First-principles data

Compound	Space group	Functional	Remark	Result
Zr2O2SeS	P21, No. 4	r²SCAN+rVV10	-	density ρ 5.63 g/cm³; decomposition energy (negative if stable) 12 meV/atom; cohesive energy 6.66 eV per atom
Cr2MnGeC6Te2	P3m1, No. 156	r²SCAN	the magnetic order is undecided	FM stabilisation energy against the most favourable competing order -88 meV per magnetic atom
LaAuPb3	I4mm, No. 107	r²SCAN	-	theoretical band gap Eg 0.00 eV
TiCl2	P63/mmc	r²SCAN+D4	-	cell volume per atom 19.8 Å³/atom
ScRhTe(331) surface	F-43m, No. 216	r²SCAN	may be polar	E_surf 1.27 J/m2
NiRu3Os6Cu6Zn2H2	P3m1, No. 156	r²SCAN	-	flatness of the equilibrium crystal habit 3.63; proportion of the equilibrium particle surface occupied by the dominant facet type 66 %; Wulff-shape surface energy Σγ_hkl A_hkl/ΣA_hkl 1.15 J/m2; 5 nm particle formation energy 0.175 eV per atom; degree of sphericity of the equilibrium crystal habit 0.68
HfCo5(211) surface	F-43m, No. 216	r²SCAN	-	E_surf 2.51 J/m2
ZnFe3Ga28N32	P3m1, No. 156	GGA-PBEsol	-	ΔEf -0.45 eV per atom